Task: estimate the PBE0@PBE result for the (100) facet of orthorhombic ordered AlSe0.5S0.5 (Pmn2_1, no. 31) (9.4 Å thick film).
Answer: calculated band gap Eg 2.4 eV

Q: What does LDA give for orthorhombic Al4BSb2As3 (Imm2, no. 44) (remark: doubtful: it includes the strain energy of another functional's geometry)?
A: The heat of formation is -0.1 eV per atom.

Task: estimate the PBE result for a neutral O monovacancy (site 2 of 3) in orthorhombic SiO2 (Imma, no. 74) (36-site supercell, μ_O at the O-rich limit).
Answer: formation energy 5.3 eV

Task: estimate the PBE+D3(BJ) result for monoclinic TaNbS2Se2 (C2/m, no. 12).
Answer: average interlayer distance d 6.197 Å

Q: What does PBE give for the (010) facet of orthorhombic Nb3TiO8 (Cmmm, no. 65) (10.4 Å thick film)?
A: The vacuum work function is 4.1 eV.

Task: estimate the BLYP result for the (100) facet of rutile-type WO2 (9.9 Å thick film).
Answer: vacuum work function 5.7 eV
Experiment gives WO2 (P21/c) a work function of 4.95 eV.

Task: estimate the PBEsol result for P substituting for Se in Cd2SSe (P3m1) (1 in 9) (remark: doubtful).
Answer: total magnetization of the cell 0.499 μ_B and highest spin moment of any atom 0.087 μ_B

Task: estimate the PBE result for the (11-20) facet of trigonal Sc2InAlN4 (P3m1, no. 156) (8.7 Å thick film).
Answer: electron affinity (EA) 3.0 eV

Q: What does PBE give for Ga4Al3InSb8 (R3m)?
A: The calculated band gap Eg is 0.3 eV.

Q: What does TPSS give for a substitutional Ge impurity at the Al site in monoclinic GaAl2Sb2As (Cm, no. 8) (1-in-10 replacement) (remark: doubtful: it includes the strain energy of another functional's geometry)?
A: The ΔE_sub is 1.0 eV.

Q: What does PBE+rVV10L give for the (100) facet of tetragonal HfO2 (P4_2/nmc, no. 137) (5.4 Å thick film) (remark: doubtful: it includes the strain energy of another functional's geometry)?
A: The surface energy γ is 2.0 J/m^2.

Q: What does PBE give for the (10-10) facet of trigonal Cu2InAlO4 (P-3m1, no. 164) (10.8 Å thick film)?
A: The electron affinity (EA) is 4.5 eV.

Q: What does PBE give for the (11-20) facet of rhombohedral ordered CdSe0.2Te0.8 (R3m, no. 160) (4.6 Å thick film)?
A: The avg. NN distance rNN is 2.731 Å, the z_max − z_min of the slab's atomic positions is 2.917 Å and the shortest nearest-neighbor distance is 2.604 Å.

Task: estimate the PBEsol result for the (100) surface of Mg3Zn2O5 (C2/m) (17.3 Å film).
Answer: vacuum work function 5.2 eV

Q: What does PBE give for a 2D sheet of orthorhombic GeS (number of layers: 4) (remark: doubtful)?
A: The direction-averaged hole mass mh (harmonic mean) is 2.086 m₀.

Q: What does MS2 give for tetragonal KLaZrTiO6 (I-4, no. 82) (remark: doubtful: the cell and its end members may not have kept one structure)?
A: The E_mix (ref. KLaZr2O6 and KLaTi2O6, both I-42m) is 9.272 meV atom⁻¹.

Q: What does B3LYP give for a substitutional Zn impurity at the Li site in orthorhombic Li2Se (Immm, no. 71) (+0.5% equibiaxial strain parallel to (110), Zn doping level 6.25%) (remark: doubtful: the moment doesn't fit the electron count, so bands are partly filled on this k-mesh)?
A: The calculated max. energy gap near EF is 2.521 eV, the calculated energy gap between occupied and unoccupied states is 0.000 eV, the total magnetization of the cell is 0.750 μ_B and the highest spin moment of any atom is 0.142 μ_B.

Task: estimate the PBE+D3(BJ) result for a substitutional Cl impurity at the S site (next to 1 Cd and 3 Mg) in rhombohedral ordered Mg0.5Cd0.5S (R3m, no. 160) (1-in-14 replacement).
Answer: calculated max. energy gap near EF 1.921 eV and calculated energy gap between occupied and unoccupied states 0.000 eV

Task: estimate the r²SCAN+rVV10 result for the (010) facet of monoclinic InAl3AsBi3 (Cm, no. 8) (8.9 Å thick film) (remark: doubtful: it includes the strain energy of another functional's geometry).
Answer: surface energy γ 0.5 J/m^2

Task: estimate the r²SCAN+D3(BJ) result for a 2D sheet of Si6As5P (remark: doubtful).
Answer: ionization energy 5.6 eV

Q: What does PBE give for orthorhombic ordered NiGe0.5Si0.5 (Pmn2_1, no. 31)?
A: The heat of formation is -0.4 eV per atom.

Q: What does r²SCAN give for orthorhombic FeCu5PtNi (Amm2, no. 38)?
A: The density of states within about 0.4 eV of the Fermi energy is 0.536 states/eV per atom, the spin polarization near EF is -47.73 %, the highest spin moment of any atom is 3.228 μ_B and the E_mix (ref. Fe6PtNi and Cu6PtNi, both P-6m2) is 20.98 meV atom⁻¹.

Task: estimate the LDA result for a substitutional Sn impurity at the Al site (site 3 of 5) in trigonal ordered W0.5Mo0.5Al5 (P312, no. 149) (1-in-30 replacement).
Answer: ΔE_sub 1.0 eV

Q: What does PBE+rVV10L give for HfTiN (Pmn21)?
A: The density of states within about 0.2 eV of the Fermi energy is 0.467 states/eV per atom.